Calculated properties

BiAl₀.₇₅Lu₀.₂₅O₃/KNb₀.₂₅Sb₀.₇₅O₃ heterojunction, strained to KNb₀.₂₅Sb₀.₇₅O₃ (001) by a dielectric-dependent hybrid + spin-orbit coupling => VBM of BiAl₀.₇₅Lu₀.₂₅O₃ relative to KNb₀.₂₅Sb₀.₇₅O₃ 0.881 eV, calculated band gap E_g of BiAl₀.₇₅Lu₀.₂₅O₃ 3.07 eV, calculated band gap E_g of KNb₀.₂₅Sb₀.₇₅O₃ 3.20 eV
KTa₀.₂₅Sb₀.₇₅O₃/KTa₀.₇₅Sb₀.₂₅O₃ heterojunction, strained to KTa₀.₇₅Sb₀.₂₅O₃ (001) by a dielectric-dependent hybrid + spin-orbit coupling => VBM of KTa₀.₂₅Sb₀.₇₅O₃ relative to KTa₀.₇₅Sb₀.₂₅O₃ -0.106 eV, calculated band gap E_g of KTa₀.₂₅Sb₀.₇₅O₃ 3.03 eV, calculated band gap E_g of KTa₀.₇₅Sb₀.₂₅O₃ 4.12 eV
β-Al₀.₂₅In₀.₂₅Ga₁.₅O₃/β-Al₀.₂₅Ga₁.₇₅O₃ heterojunction, strained to β-Ga₂O₃ (2̄01) by a dielectric-dependent hybrid + spin-orbit coupling (remark: this method failed a lab check: barrier for holes) => VBM of β-Al₀.₂₅In₀.₂₅Ga₁.₅O₃ relative to β-Al₀.₂₅Ga₁.₇₅O₃ 0.104 eV
K₀.₅Na₀.₅Ta₀.₅Nb₀.₅O₃/BiScO₃ heterojunction, strained to K₀.₅Na₀.₅Ta₀.₅Nb₀.₅O₃ (001) by a dielectric-dependent hybrid + spin-orbit coupling => VBM of K₀.₅Na₀.₅Ta₀.₅Nb₀.₅O₃ relative to BiScO₃ -0.818 eV, calculated band gap E_g of K₀.₅Na₀.₅Ta₀.₅Nb₀.₅O₃ 3.46 eV, calculated band gap E_g of BiScO₃ 3.61 eV